| crystal | case | functional | remark | adsorption energy before reaction (negative if bound) [eV] |
|---|---|---|---|---|
| α-cristobalite SiO2(101) with 4.9 single silanols per nm² | reaction O-SiH(NMe2)2* + OH → O-SiH(NMe2)(NMeCH2)* + H2O (hydrogen abstraction by a radical; following O-H* + SiH(NMe2)3 → O-SiH(NMe2)2* + HNMe2; the grafted Si is bonded to one O of the surface), 1.63 nm² cell | HSE06-D3(BJ)//r2SCAN+rVV10 with a ωB97M-V cluster correction | not checked against measurements; an electron probably moves, or a bond changes, on adsorption; the surface has already gained unpaired spins | -1.47 |
| clean Si(111)-(2×2) adatom reconstruction | reaction PH2C(CH3)3(g) → PHC(CH3)3* + H* (dissociative adsorption; PHC(CH3)3 goes to the Si rest atom and H to the Si adatom) at an adatom and the nearest rest atom (bare Si and bare Si), 1.54 nm² surface cell | RPBE//r2SCAN+rVV10 | not checked against measurements; the path was followed in a higher electronic state; the surface has already gained unpaired spins | -0.15 |